| Formula | Space group | Case | Theory | Remark | Result |
|---|---|---|---|---|---|
| NiPdGe | P4/nmm | Mg substitutional on Ni, 1 in every 8 substituted | PET-OMat-S (machine-learned potential) | - | substitution energy 1.05 eV |
| Al3Cu2Ir | P4/mmm | neutral Ir antisite on the Cu site, 24-atom supercell, elemental reference states | DFT-HSE06 | doubtful: it includes the strain energy of another functional's geometry | defect formation energy -2.39 eV |
| Sn4CuAuNi2 | P-3m1 | Cd substitutional on Sn (next to 3 Cu and 3 Ni), 1 in every 16 substituted | r2SCAN+SOC | - | density of states within about 0.4 eV of the Fermi level 0.438 states/eV per atom |
| Ag3Pt | I4/mmm | - | MACE-MPA-0 (machine-learned potential) | - | volume 17.2 Å³ per atom |
| MoTiSi2C4 | P3m1 | neutral Si monovacancy (site 2 of 2), 32-atom supercell, elemental reference states | vdW-DF3-opt1 | - | defect formation energy 4.18 eV |
| AlGaCu | P4/nmm | (100)-oriented surface, d_slab = 4.1 Å | r2SCAN+D3(BJ) | doubtful | density of states within about 0.2 eV of the Fermi level 0.353 states/eV per atom |
| gallium(II) sulfide | C2/m | freestanding sheet, 1-layer-thick film | r2SCAN+D3(BJ) | - | mean electron mass 0.33 electron masses |
| AlNiPt2Co2 | C2/m | (010)-oriented surface, d_slab = 7.4 Å | DFT-PBEsol | - | work function 5.02 eV |